DFT results

With HSE06 on r²SCAN geometries, we obtain for Ni_i in amorphous ZrSiO₄ (midgap Fermi level) (remark: not checked against measurements; a learned potential made the glass) a ground-state charge state of 2 e.